Simulation summary

crystal  space group  system  functional  remark  result
CuRh<sub>5</sub> (010)  C2/m  3.8 Å film  r²SCAN+D3(BJ)-ATM  -  surface energy σ 2.69 J/m²
BiCuCa  P6<sub>3</sub>mc  tellurium atom occupying a bismuth lattice site (Te<sub>Bi</sub>), 1 in 8  SG4  doubtful: it includes the strain energy of another functional's geometry  ΔE<sub>sub</sub> -0.35 eV
Cu<sub>5</sub>AgPd<sub>2</sub>  I4/mmm  -  LDA  -  N(E) within ~0.4 eV of E<sub>F</sub> 0.348 states/eV per atom
Al<sub>2</sub>Ga<sub>5</sub>Sb<sub>7</sub>  I-4m2  -  RS-DDH  -  calculated largest E<sub>g</sub> near the Fermi energy 0.764 eV; calculated ε(lowest unoccupied) − ε(highest occupied) 0.764 eV
Zr<sub>3</sub>Se<sub>4</sub>Te<sub>2</sub>  C2/m  -  rVV10  -  average volume per atom 28.1 Å³/atom
CoC<sub>4</sub>N<sub>6</sub>  P4<sub>2</sub>/mnm  -  r²SCAN+rVV10  -  crystallographic density D<sub>x</sub> 1.993 g/cc; mean NN distance 1.272 Å; a 6.537 Å; lattice parameter c 7.448 Å; average nearest-neighbor distance around Co (CN = 4) 2.052 Å
PtCoF<sub>6</sub>  R-3  gallium atom occupying a cobalt lattice site (Ga<sub>Co</sub>), 1 in 4  PBEsol  -  ΔE<sub>sub</sub> -2.17 eV
RhIrBaB<sub>2</sub>  I-4m2  -  MS-B86bl  doubtful: it includes the strain energy of another functional's geometry  enthalpy of formation -0.47 eV/atom
HgSbTeI (010)  Cm  6.4 Å film  PBEsol  -  valence band maximum below the vacuum level 4.99 eV
Nb10LiGa7  P1  middle pair  HSE06  doubtful: it includes the strain energy of another functional's geometry  pair interaction energy (negative = attractive) 0.025 eV
Mo<sub>2</sub>W<sub>2</sub>Ta<sub>3</sub>P<sub>7</sub>  P3m1  manganese atom occupying a tungsten lattice site (Mn<sub>W</sub>) (site 1 of 2), 1 in 6  r²SCAN+rVV10  -  N(E) within ~0.4 eV of E<sub>F</sub> 0.348 states/eV per atom
VRhSb  F-43m  (110) surface, 6.4 Å film  PBEsol  -  calculated bandgap 0.00 eV
W<sub>2</sub>MoV<sub>8</sub>Hf  P3m1  -  TM  doubtful: it includes the strain energy of another functional's geometry  enthalpy of mixing ΔH<sub>mix</sub> from the P3m1 end members HfV<sub>8</sub>W<sub>3</sub> and HfV<sub>8</sub>Mo<sub>3</sub> 0.685 meV/atom
Mg5Pt3  I4/mcm  (101) surface, 11.7 Å film  rMS-RPBEl  -  work function Φ 3.57 eV
AlWNbC  P-3m1  neutral aluminum-on-carbon antisite (Al<sub>C</sub>) (next to 6 W), 32-atom cell  optB88-vdW  -  N(E) within ~0.4 eV of E<sub>F</sub> 0.397 states/eV per atom
Pb<sub>3</sub>In<sub>3</sub>Cu<sub>4</sub>Ti<sub>6</sub>  Amm2  -  optB86b-vdW  doubtful: it includes the strain energy of another functional's geometry  enthalpy of mixing ΔH<sub>mix</sub> from the P-62m end members Ti<sub>3</sub>Cu<sub>2</sub>In<sub>3</sub> and Ti<sub>3</sub>Cu<sub>2</sub>Pb<sub>3</sub> -8.258 meV/atom